reaction Ir(CH2CHCH2)(CO)3(g) + 1/2 O3(g) → Ir(s) + CH2CCH2(g) + 3 CO(g) + 1/2 O2(g) + 1/2 H2O(g); CCSD(T) with measured sublimation enthalpies; 298 K reaction enthalpy 0.50 eV
reaction 2 Ru(Me-amd)2(CO)2(g) + 3 SiH4(g) → Ru2Si3(s) + 4 CH3NCCH2(g) + 4 HCN(g) + 4 CO(g) + 12 H2(g), Me-amd: N,N'-dimethylacetamidinate; ωB97M(2) with measured sublimation enthalpies and rev-vdW-DF2's formation energy of the solid (remark: the same calculation in ωB97M-V missed its lab check); 298 K reaction enthalpy 11.51 eV
the reaction WCl6(g) + 3/2 N2H4(g) → W(s) + 3/2 N2(g) + 6 HCl(g); CCSD(T) with measured sublimation enthalpies; 298 K reaction enthalpy -1.65 eV
overall reaction Mo(N(CH$_3$)$_2$)4(g) + 6 SiH$_2$I$_2$(g) → MoSi$_2$(s) + 4 SiHI$_3$(g) + 4 CH$_3$NCH$_2$(g) + 6 H$_2$(g); ωB97M-V with measured sublimation enthalpies and rev-vdW-DF2's formation energy of the solid (remark: this method missed its lab check); 298 K reaction enthalpy 0.22 eV
reaction Ru(acac)2(CO)2(g) + 25/3 O3(g) → Ru(s) + 12 CO2(g) + 7 H2O(g), acac: acetylacetonate; CCSD(T) with measured sublimation enthalpies; 298 K reaction enthalpy -67.87 eV
reaction Co(iPr-amd)2(g) + 2 Al(CH3)3(g) → Co(s) + 2 Al(iPr-amd)(CH3)2(g) + 1/2 CH3CH2CH3(g) + 1/2 CH4(g), iPr-amd: N,N'-diisopropylacetamidinate; ωB97M(2) with measured sublimation enthalpies (remark: the same calculation in ωB97M-V missed its lab check); 298 K reaction enthalpy -4.45 eV
reaction Mo(PhMe)2(g) + 6 H2(g) → Mo(s) + 7 C2H4(g); ωB97M-V with measured sublimation enthalpies (remark: this method missed its lab check); 298 K reaction enthalpy 0.66 eV
the reaction RhF6(g) + 2 Al(CH3)2Cl(g) + 3 H2(g) → RhAl(s) + Al(CH3)Cl2(g) + 3 CH3(g) + 6 HF(g); ωB97M-V with measured sublimation enthalpies and rev-vdW-DF2's formation energy of the solid (remark: this method missed its lab check); 298 K reaction enthalpy -7.18 eV
reaction Ti(N(CH3)2)3Cp(g) + Si2H6(g) → TiSi2(s) + CpH(g) + 3 CH3NCH2(g) + 4 H2(g); ωB97M(2) with measured sublimation enthalpies and rev-vdW-DF2's formation energy of the solid (remark: the same calculation in ωB97M-V missed its lab check); 298 K reaction enthalpy 3.15 eV
reaction Cu(hfac)(cod)(g) + Zn(C2H5)2(g) → Cu(s) + Zn(C2H5)(hfac)(g) + cod(g) + 1/2 C2H4(g) + 1/2 C2H6(g), cod: 1,5-cyclooctadiene, hfac: hexafluoroacetylacetonate; ωB97M-V with measured sublimation enthalpies (remark: this method missed its lab check); 298 K reaction enthalpy -0.85 eV
overall reaction Pt(PF$_3$)$_4$ (g) + 2O$_2$ (g) → Pt (s) + 4POF$_3$ (g); ωB97M(2) with measured sublimation enthalpies (remark: the same calculation in ωB97M-V missed its lab check); 298 K reaction enthalpy -9.91 eV
reaction Ti(N(CH3)2)3Cp(g) + SiH3N(CH3)2(g) → TiSi(s) + HN(CH3)2(g) + 3 CH3NCH2(g) + 5/2 C2H4(g); ωB97M-V with measured sublimation enthalpies and rev-vdW-DF2's formation energy of the solid (remark: this method missed its lab check); 298 K reaction enthalpy 3.38 eV
reaction NiCp(NO)(g) + SiCl4(g) + 5 H2(g) → NiSi(s) + CpH(g) + 4 HCl(g) + NH3(g) + H2O(g); ωB97M(2) with measured sublimation enthalpies and rev-vdW-DF2's formation energy of the solid (remark: the same calculation in ωB97M-V missed its lab check); 298 K reaction enthalpy -0.74 eV
reaction CoCp(CO)2(g) + 2 SiH3N(CH3)2(g) → CoSi2(s) + CpH(g) + 2 HN(CH3)2(g) + 2 CO(g) + 3/2 H2(g); ωB97M-V with measured sublimation enthalpies and rev-vdW-DF2's formation energy of the solid (remark: this method missed its lab check); 298 K reaction enthalpy -1.15 eV
the reaction Cu(hfac)(cod)(g) + [Al(N(CH3)2)3]2(g) → CuAl(s) + Al(N(CH3)2)2(hfac)(g) + cod(g) + 4 CH3NCH2(g) + 2 H2(g), cod: 1,5-cyclooctadiene, hfac: hexafluoroacetylacetonate; ωB97M-V with measured sublimation enthalpies and rev-vdW-DF2's formation energy of the solid (remark: this method missed its lab check); 298 K reaction enthalpy 5.46 eV
the reaction Sc(Me-amd)3(g) + SiH2Cl2(g) → ScSi(s) + 3 CH3NC(CH3)NCH2(g) + 3/2 H2(g) + 2 HCl(g), Me-amd: N,N'-dimethylacetamidinate; ωB97M(2) with measured sublimation enthalpies and rev-vdW-DF2's formation energy of the solid (remark: the same calculation in ωB97M-V missed its lab check); 298 K reaction enthalpy 8.00 eV